Simulation summary

Sc₂SiZn₃ (space group Fmmm) | DFT (LDA) | DOS near E_F (about ±0.4 eV) 0.544 states/eV per atom
MoPdPt₆ (space group P4/mmm), point defect Pd(Mo)×, 32-atom host supercell | DFT-r2SCAN | mean outward NN displacement Δr around the defect 0.033 angstrom | largest host-atom relaxation distance 0.055 angstrom
BaCrP2O7 (space group P-1), Ga substituting for Cr, 1 in 4 | PBEsol+DMFT | largest lasting magnetic moment of any d shell in the paramagnetic regime 3.926 μ_B | max. d-shell μ_inst 3.969 μ_B
Ni₂SnZr (110) (space group Fm3̄m), thickness t = 11.0 Å | DFT-HSE06 (remark: doubtful: it includes the strain energy of another functional's geometry) | E_surf 1.72 J/m2
Al₇Ni₅Pt₂ (space group P2/m) | DFT-HSE06 (remark: doubtful: it includes the strain energy of another functional's geometry) | ΔE_f -0.84 eV/atom
CsHgRbTe (space group F4̄3m) | DFT-HSE06 | lattice parameter along the a axis 8.897 angstrom
CTiV (space group I4̄m2) | rMS-RPBEl (remark: doubtful: it includes the strain energy of another functional's geometry) | ΔE_f -0.52 eV/atom
HfS₄Sn (space group C2/c), sheet, 1-layer | rVV10 | ΔE_f -0.96 eV/atom
FeLaP₂Ru (100) (space group I4̄m2), thickness t = 9.8 Å | DFT-HSE06 | WF 4.26 eV
AgAl₄ (space group I4/m), point defect Ni(Al) (site 1 of 2), substitution level 1/32 | DFT-HSE06 | DOS near E_F (about ±0.4 eV) 0.291 states/eV per atom
GeInO₃ (space group P3̄1m), point defect Sn(Ge), substitution level 1/6 | HLE17 | theoretical largest spacing between adjacent energy levels near the Fermi level 1.775 eV | theoretical energy of the lowest unoccupied state relative to the highest occupied state 1.775 eV
AuHf₂Pt, (001) film, ~13 Å thick, indexed on the ordered crystal's axes | DFT-r2SCAN | WF 3.09 eV